First-principles data

crystal, symmetry, case, functional, remark, result, observed
Mo5Ag2, I4/mmm, "zinc at the silver position (Zn_Ag), 10% Zn substitution", HSE06, "doubtful: the cells may differ in a second way, such as a distortion that only some of them made, so their differences needn't come from the stated change", electronic density of states near the Fermi level (within about 0.4 eV) 0.525 states/eV per atom, -
Hf2NbVN4(010) slab, Cm, t_film = 4.7 Å, r2SCAN+D3(BJ), -, electronic density of states near the Fermi level (within about 0.2 eV) 0.486 states/eV per atom, -
Ba3Hf2ZrP6, C2/m, -, r²SCAN, -, formation enthalpy -1.3 eV/atom, -
PdNiCu2(10-10) slab, R-3m, t_film = 5.2 Å, r²SCAN, -, magnetic moment 0.2 μB per atom, -
CuHgInTe3, Cm, -, r²SCAN, -, lattice parameter a 14.89 Å; unit-cell parameter b 4.483 Å; length of lattice vector c 6.352 Å, -
Ru5CoAl6, P4/mmm, "neutral aluminum monovacancy (V_Al) (14-fold site), 24-site supercell", r²SCAN, -, electronic density of states near the Fermi level (within about 0.4 eV) 0.887 states/eV per atom, -
Sr2OTe(110) slab, Cmcm, t_film = 12.2 Å, MS-B86bl, -, theoretical direct band gap 2.266 eV, -
Na4TlI5, Immm, "lead at the sodium position (Pb_Na) (site 1 of 2), 1 of 12 replaced", optB88-vdW, -, total magnetic moment per cell 1.003 μ_B; largest local spin magnetic moment μ_spin 0.258 μ_B, -
AgTlO2, R-3m, "gold at the silver position (Au_Ag), 25% Au substitution", r²SCAN, -, lattice parameter a 3.432 Å; length of lattice vector c 19.14 Å; average distance from the impurity site to the 2 nearest atoms 2.008 Å; volumetric strain based on volume per atom -0.009 %, -
SrHSBr(11-20) slab, P6_3mc, t_film = 11.7 Å, r²SCAN, -, ionization potential (IP) 6.0 eV, -
LuCu2O4, I4_1/a, "neutral oxygen monovacancy (V_O), 28-atom supercell, referenced to the pure elements", r2SCAN+rVV10, doubtful: it includes the strain energy of another functional's geometry, formation energy 2.5 eV, -
RbGaP, C2/m, "neutral Rb vacancy, 36-atom cell", HSE06, -, theoretical widest band gap in the vicinity of the Fermi level 0.844 eV; theoretical E_LUMO − E_HOMO 0.000 eV, -
α-TeVO4(001) slab, P2_1/c, t_film = 12.1 Å, HSE12, -, ionization potential (IP) 7.1 eV, -
Cs2SnCl3Br, I4mm, "indium at the tin position (In_Sn), 1 of 5 replaced", r²SCAN, -, total magnetic moment per cell 1 μ_B; largest local spin magnetic moment μ_spin 0.322 μ_B, -
MgI2, P3m1, "two-dimensional (2D) nanosheet, 4 ML", rVV10, -, average electron effective mass 0.41 mₑ, -
Hf2VRh5, Pbam, -, r²SCAN, -, lattice parameter a 5.500 Å; unit-cell parameter b 10.71 Å; length of lattice vector c 4.134 Å, -
H6NC2OCl, P2_1/m, -, PBEsol+D3, -, theoretical widest band gap in the vicinity of the Fermi level 4.288 eV; theoretical E_LUMO − E_HOMO 4.288 eV, -
4H-ZnS, P6_3mc, "calcium at the zinc position (Ca_Zn) (site 2 of 2), 1 of 16 replaced", r²SCAN, -, lattice parameter a 3.840 Å; length of lattice vector c 12.64 Å; average distance from the impurity site to the 4 nearest atoms 2.601 Å; volumetric strain based on volume per atom 3.074 %, -
WMo2ReS8, Cm, "two-dimensional (2D) nanosheet, 1 layer thick", r2SCAN+D3(BJ), -, electronic density of states near the Fermi level (within about 0.2 eV) 0.304 states/eV per atom, -
Ir2AuTe4, Fd-3m, "I substituting for Te, 1 in 32", r²SCAN, -, electronic density of states near the Fermi level (within about 0.4 eV) 0.355 states/eV per atom, -
Zr3GeO8, I-42m, "titanium at the zirconium position (Ti_Zr) (8-fold site), 1 of 12 replaced", r2SCAN+SOC, -, energy of substitution 2.5 eV, -
V4SiSb2, C2/c, "gallium at the silicon position (Ga_Si), 1 of 4 replaced", PBEsol, -, energy of substitution 1.3 eV, -
CuGeO3(010) slab, P2_1/c, t_film = 13.5 Å, HISS, -, ionization potential (IP) 8.8 eV, -
Hf2ZrNbS8, P-3m1, "antimony at the sulfur position (Sb_S) (site 1 of 4), 1 of 24 replaced", rev-vdW-DF2, -, electronic density of states near the Fermi level (within about 0.4 eV) 0.320 states/eV per atom, -
SrAg2Te2(010) slab, C2/c, t_film = 8.8 Å, PBEsol, -, ionization potential (IP) 3.9 eV, -
Na3LiH4Se4, P2, -, HSE06, -, bulk modulus B 13 GPa, -
YZrHCl, R3m, "(11-20) surface, 3.5 Å film", optB88-vdW, -, workfunction 3.2 eV, -
Co4FeNi3, P-6m2, -, WC, -, magnetic moment 1.4 μB per atom, -
anatase TiO2(110) slab, I4_1/amd, t_film = 4.0 Å, Buckingham (force field), -, surface energy σ 2.2 J/m², "TiO2 (anatase, I41/amd): mean surface energy 0.7 J/m²"
CaIn2TeS3, C2, -, HSE06, -, D_calc 4.104 g/cc; average nearest-neighbor distance 2.567 Å; lattice parameter a 6.589 Å; unit-cell parameter b 11.72 Å; length of lattice vector c 6.028 Å; β (conventional cell) 120.9 °, -
Ti6Rh7Al16, Fm-3m, "Ge substituting for Al (9-fold site), 1 in 16", r²SCAN, -, lattice parameter a 12.04 Å; average distance from the impurity site to the 9 nearest atoms 2.634 Å; volumetric strain based on volume per atom -0.006 %, -
Ba2FeTaO6, P4/mmm, -, PBEsol+DMFT, not the ground state, maximum PM-phase persistent d-shell moment 4.605 μ_B; instantaneous d-shell moment (maximum over sites) 4.645 μ_B, -